| Compound | System | Method | Remark | Result |
|---|---|---|---|---|
| gaseous Se(iPr)Cl | name: chloro(isopropyl)selenium | binary-encounter-Bethe (BEB) theory on G0W0 levels//ωB97X-D3(BJ) | not checked against measurements | total electron-impact ionization cross section at 10 eV 0.313 Å²; total electron-impact ionization cross section at 12 eV 0.937 Å²; total electron-impact ionization cross section at 15 eV 2.90 Å²; total electron-impact ionization cross section at 20 eV 6.83 Å²; total electron-impact ionization cross section at 30 eV 12.2 Å²; total electron-impact ionization cross section at 50 eV 16.2 Å² |
| gaseous BMe3(thf) | name: trimethyl(tetrahydrofuran)boron | binary-encounter-Bethe (BEB) theory on Hartree-Fock orbitals with an ωB97M-V threshold | not checked against measurements | total electron-impact ionization cross section at 10 eV 0.0839 Å²; total electron-impact ionization cross section at 12 eV 0.513 Å²; total electron-impact ionization cross section at 15 eV 2.17 Å²; total electron-impact ionization cross section at 20 eV 6.92 Å²; total electron-impact ionization cross section at 30 eV 14.3 Å²; total electron-impact ionization cross section at 50 eV 20.6 Å² |
| gaseous Ni(CO)3 | name: tricarbonylnickel | binary-encounter-Bethe (BEB) theory on G0W0 levels//ωB97X-D3(BJ) | not checked against measurements | total electron-impact ionization cross section at 10 eV 0.354 Å²; total electron-impact ionization cross section at 12 eV 0.849 Å²; total electron-impact ionization cross section at 15 eV 1.51 Å²; total electron-impact ionization cross section at 20 eV 3.49 Å²; total electron-impact ionization cross section at 30 eV 7.27 Å²; total electron-impact ionization cross section at 50 eV 11.1 Å² |
| gaseous ZnHI | name: hydridoiodozinc | binary-encounter-Bethe (BEB) theory on G0W0 levels//ωB97X-D3(BJ) | not checked against measurements | total electron-impact ionization cross section at 10 eV 0.0184 Å²; total electron-impact ionization cross section at 12 eV 0.939 Å²; total electron-impact ionization cross section at 15 eV 2.57 Å²; total electron-impact ionization cross section at 20 eV 4.69 Å²; total electron-impact ionization cross section at 30 eV 7.26 Å²; total electron-impact ionization cross section at 50 eV 8.82 Å² |
| gaseous NbOBr | name: bromooxoniobium | binary-encounter-Bethe (BEB) theory on Hartree-Fock orbitals with an ωB97M-V threshold | not checked against measurements | total electron-impact ionization cross section at 10 eV 0.283 Å² |
| gaseous AlMe2(hfac) | name: (hexafluoroacetylacetonato)dimethylaluminium | binary-encounter-Bethe (BEB) theory on G0W0 levels//ωB97X-D3(BJ) | not checked against measurements | total electron-impact ionization cross section at 10 eV 0.0173 Å²; total electron-impact ionization cross section at 12 eV 0.416 Å²; total electron-impact ionization cross section at 15 eV 1.95 Å²; total electron-impact ionization cross section at 20 eV 6.27 Å²; total electron-impact ionization cross section at 30 eV 14.6 Å²; total electron-impact ionization cross section at 50 eV 22.8 Å² |
| gaseous Se(SMe)2 | name: bis(methanethiolato)selenium | binary-encounter-Bethe (BEB) theory on G0W0 levels//ωB97X-D3(BJ) | not checked against measurements | total electron-impact ionization cross section at 10 eV 0.594 Å²; total electron-impact ionization cross section at 12 eV 1.94 Å²; total electron-impact ionization cross section at 15 eV 4.52 Å²; total electron-impact ionization cross section at 20 eV 9.06 Å²; total electron-impact ionization cross section at 30 eV 14.9 Å²; total electron-impact ionization cross section at 50 eV 18.8 Å² |
| gaseous As(vinyl)3 | name: trivinylarsine | binary-encounter-Bethe (BEB) theory on G0W0 levels//ωB97X-D3(BJ) | not checked against measurements | total electron-impact ionization cross section at 10 eV 0.265 Å²; total electron-impact ionization cross section at 12 eV 1.50 Å²; total electron-impact ionization cross section at 15 eV 3.97 Å²; total electron-impact ionization cross section at 20 eV 8.45 Å²; total electron-impact ionization cross section at 30 eV 14.8 Å²; total electron-impact ionization cross section at 50 eV 19.5 Å² |
| gaseous MoCl4I | name: tetrachloroiodomolybdenum | binary-encounter-Bethe (BEB) theory on Hartree-Fock orbitals with an ωB97M-V threshold | not checked against measurements; its ionization threshold is unsure | total electron-impact ionization cross section at 10 eV 0.0489 Å² |
| gaseous ZnH(SiH3) | name: hydrido(silyl)zinc | binary-encounter-Bethe (BEB) theory on G0W0 levels//ωB97X-D3(BJ) | not checked against measurements | total electron-impact ionization cross section at 10 eV 0.0694 Å²; total electron-impact ionization cross section at 12 eV 0.486 Å²; total electron-impact ionization cross section at 15 eV 1.84 Å²; total electron-impact ionization cross section at 20 eV 3.90 Å²; total electron-impact ionization cross section at 30 eV 6.43 Å²; total electron-impact ionization cross section at 50 eV 8.06 Å² |
| gaseous CFBrI2 | name: bromofluorodiiodomethane | binary-encounter-Bethe (BEB) theory on G0W0 levels//ωB97X-D3(BJ) | not checked against measurements | total electron-impact ionization cross section at 10 eV 0.0649 Å²; total electron-impact ionization cross section at 12 eV 1.50 Å²; total electron-impact ionization cross section at 15 eV 4.44 Å²; total electron-impact ionization cross section at 20 eV 8.50 Å²; total electron-impact ionization cross section at 30 eV 13.6 Å²; total electron-impact ionization cross section at 50 eV 17.0 Å² |